| Formula | Symmetry | Method | Bulk modulus K [GPa] |
|---|---|---|---|
| BaZn2Si | R-3m | MACE-MPA-0 (machine-learned potential) | 40 |
| Mg5InGa | P4/mmm | SevenNet-0 (machine-learned potential) | 38 |